According to r2SCAN meta-GGA, Sc4Rh2CuGa (#166) has a plasma frequency of 4.34 eV, a rms Fermi velocity of 5.00 ×10⁵ m/s, a resistivity times mean free path of 13.8 ×10⁻¹⁶ Ω m², a lowest plasma frequency of 4.29 eV, a highest plasma frequency of 4.37 eV and a resistivity times mean free path along best axis of 13.6 ×10⁻¹⁶ Ω m².

According to r2SCAN meta-GGA, Hf4Co3Al16 (P4/mmm) has a plasma frequency of 3.22 eV, a rms Fermi velocity of 4.31 ×10⁵ m/s, a resistivity times mean free path of 22.4 ×10⁻¹⁶ Ω m², a lowest plasma frequency of 2.16 eV, a highest plasma frequency of 3.63 eV and a resistivity times mean free path along best axis of 17.9 ×10⁻¹⁶ Ω m².